Within vdW-DF-cx, tetragonal YZrC2 (P4/mmm) is found to have a formation energy per atom of -0.55 eV/atom.
Within SOGGA, cubic SrLu2O4 (Fd-3m) is found to have a formation energy per atom of -3.32 eV/atom.
rhombohedral Mg2Pb2S3Se (R3m) was studied in SOGGA, where its formation energy per atom equals -0.73 eV/atom.
triclinic CsZnSbBr5Cl (P1) was studied in r²SCAN, where its formation energy per atom equals -1.24 eV/atom.
Within MACE-MPA-0 (machine-learned potential), tetragonal Mg4As2O (I4/mmm) is found to have a formation energy per atom of -1.18 eV/atom.
orthorhombic SnPbSi2O8 (Cmm2) was studied in LDA (remark: doubtful: it includes the strain energy of another functional's geometry), where its formation energy per atom equals -2.22 eV/atom.
Within HSE06, monoclinic PbGeSi6 (Cm) is found to have a formation energy per atom of 0.17 eV/atom.
Within HSE06, tetragonal HfPt2In (P4/mmm) is found to have a formation energy per atom of -0.95 eV/atom.
monoclinic CoInO4 (P21/c) was studied in LDA (remark: doubtful: it includes the strain energy of another functional's geometry), where its formation energy per atom equals -1.30 eV/atom.
Al2SiTe (I-42d) was studied in revTPSS (remark: doubtful: it includes the strain energy of another functional's geometry), where its formation energy per atom equals -0.09 eV/atom.
Within PET-MAD-S 1.6+D3(BJ) (machine-learned potential), monoclinic BiSbTe2S (P2/m) is found to have a formation energy per atom of -0.30 eV/atom.
Within MACE-MPA-0 (machine-learned potential), tetragonal SrPt3P (I4mm) is found to have a formation energy per atom of -0.82 eV/atom.
Within HSE06, tetragonal IrWO4 (I41md) is found to have a formation energy per atom of -1.40 eV/atom.
Within r²SCAN, monoclinic Eu2HfZrP4 (P2/m) (remark: not the ground state) is found to have a formation energy per atom of -1.55 eV/atom.
Within TM, Al2B2P3Sb (R3m) is found to have a formation energy per atom of -0.10 eV/atom.
Ga3AlSb3As (Pm) was studied in PBEsol, where its formation energy per atom equals -0.15 eV/atom.
monoclinic Li4S3OH4 (Pm) was studied in PBEsol, where its formation energy per atom equals -0.97 eV/atom.
Within BEEF-vdW, ScOBr (Imma) is found to have a formation energy per atom of -2.78 eV/atom.
Within MACE-MPA-0 (machine-learned potential), trigonal Au2ZnGa2 (P-3m1) is found to have a formation energy per atom of -0.20 eV/atom.
ScZr3O (Pm-3m) was studied in SOGGA11, where its formation energy per atom equals -0.97 eV/atom.
Within r²SCAN+SOC, orthorhombic Sn3N4 (Pnma) (remark: doubtful: it includes the strain energy of another functional's geometry) is found to have a formation energy per atom of 0.27 eV/atom.
CaYPdAg (F-43m) was studied in LDA, where its formation energy per atom equals -0.55 eV/atom.
Within LDA, Sn2Ge2SeS2Te (Pm) (remark: doubtful: it includes the strain energy of another functional's geometry) is found to have a formation energy per atom of -0.28 eV/atom.
rhombohedral LaNiAl4Ge2 (R-3m) was studied in r²SCAN, where its formation energy per atom equals -0.57 eV/atom.
Within rVV10, rhombohedral GeBi2Se4 (R3m) is found to have a formation energy per atom of -0.32 eV/atom.
Within LAK, Be2Ta (P6/mmm) is found to have a formation energy per atom of -0.26 eV/atom.
tetragonal BaTeSe2 (P4mm) was studied in BEEF-vdW, where its formation energy per atom equals -1.08 eV/atom.
hexagonal TiPdGe (P-62m) was studied in optB88-vdW (remark: doubtful: it includes the strain energy of another functional's geometry), where its formation energy per atom equals -0.57 eV/atom.
rhombohedral CdAlPSe (R3m) was studied in GAM, where its formation energy per atom equals -0.16 eV/atom.
Within PBEsol, Fr6Te2SeS (P3) is found to have a formation energy per atom of -0.93 eV/atom.
TiNbMo3 (R3m) was studied in PBEsol, where its formation energy per atom equals -0.15 eV/atom.
trigonal KNaHgF6 (P312) was studied in WC (remark: doubtful: it includes the strain energy of another functional's geometry), where its formation energy per atom equals -1.73 eV/atom.